First-principles data

| formula | system | theory | remark | result |
|---|---|---|---|---|
| dicobalt hexacarbonyl tert-butylacetylene adsorbed on α-cristobalite SiO2(101) with 2.4 OSiMe3 and 2.4 OH per nm² | molecular adsorption, coverage 0.61 nm⁻² | r2SCAN+rVV10 | one of several forms of this termination | shortest nonbonded C···H distance between adsorbate C and surface H 2.66 Å |
| C₂H₆ adsorbed on amorphous Si₃N₄ with 4.3 NH₂ and 4.3 NH per nm² | molecular adsorption, coverage 0.86 nm⁻² | r2SCAN+rVV10 | one small patch, and a learned potential made the glass; the surface is metastable, as it has a lower form | shortest nonbonded C···H distance between adsorbate C and surface H 2.44 Å; largest-magnitude change in C-H bond length on adsorption (signed) 0.004 Å; largest-magnitude change in C-C bond length on adsorption (signed) 0.000 Å |